| Formula | Symmetry | Theory | Density of states at the Fermi level [per eV per atom] |
|---|---|---|---|
| Y2Pt3Si5 | Ibam | r²SCAN | 0.23 |
| CrNi6Rh | P-6m2 | r²SCAN | 1.05 |
| Mg5Ag6Al | Immm | r²SCAN | 0.26 |
| CaMgPt2Si2 | P-3m1 | r²SCAN | 0.35 |